Compound & Space group & System & Method & Remark & M_tot per cell [Bohr magnetons] & Maximum local spin moment [Bohr magnetons] \\
\hline
CoMgCr4O8 & F-43m & N_O center (next to 1 Co and 3 Cr), 12.5% N & MS2 & not the ground state & 14 & 2.847 \\
cubic Rb2S & - & I_S center, 6.25% I & LDA & doubtful: the moment doesn't fit the electron count, so bands are partly filled on this k-mesh & 0.669 & 0.031 \\